Simulation summary

Mo2O7Sr (P-1) / r²SCAN / D_calc: 4.61 g/cm³ / energy relative to competing phases: 21 meV atom⁻¹ / atomisation energy per atom: 5.76 eV atom⁻¹
Hf6N8Ti (P-1) / r²SCAN / D_calc: 11.41 g/cm³ / energy relative to competing phases: 19 meV atom⁻¹ / atomisation energy per atom: 7.30 eV atom⁻¹ / total density of states (TDOS) at E_F: 0.19 per eV per atom
As2Ca2Sr3Te2 (R-3m) / r²SCAN+rVV10 / D_calc: 4.14 g/cm³ / energy relative to competing phases: 2 meV atom⁻¹ / atomisation energy per atom: 4.06 eV atom⁻¹
sulphotsumoite (Bi3STe2) / r²SCAN+rVV10 / D_calc: 7.82 g/cm³ / energy relative to competing phases: 53 meV atom⁻¹ / atomisation energy per atom: 2.85 eV atom⁻¹; vs measured: density = 8.13 g/cm³ (sulphotsumoite, calculated from cell, X-ray)
La5Te3 (P6_3/mcm) / r²SCAN+rVV10 / D_calc: 6.96 g/cm³ / energy relative to competing phases: 45 meV atom⁻¹ / atomisation energy per atom: 4.90 eV atom⁻¹ / total density of states (TDOS) at E_F: 0.58 per eV per atom
F48Mn16Sr7Zn (P31m) / HSE / D_calc: 3.67 g/cm³ / energy relative to competing phases: 46 meV atom⁻¹
NiPt3 (R-3m) / r²SCAN / D_calc: 18.51 g/cm³ / energy relative to competing phases: 55 meV atom⁻¹ / atomisation energy per atom: 5.47 eV atom⁻¹ / total density of states (TDOS) at E_F: 0.90 per eV per atom
MgMoS4 (P-42m) / vdW-DF3-opt2 / D_calc: 2.71 g/cm³ / energy relative to competing phases: 375 meV atom⁻¹